Calculations on Cl6InNaRb2 in #225 with r2SCAN+rVV10 yield a V/N of 27.7 Å³ per atom.
Calculations on AgHoTe2 in #113 with a fit to the RPA's screening (on r2SCAN's bands) yield an inverse screening length μ of 1.22 Å⁻¹.